{"formula": "S5Se2Sn3TaTe", "sg": "Pm, #6", "xc": "HSE06", "remark": "doubtful: it includes the strain energy of another functional's geometry", "ΔE_mix vs. Pm TaSn3S5Se3 and Pm TaSn3S5Te3 [meV/atom]": 6.910}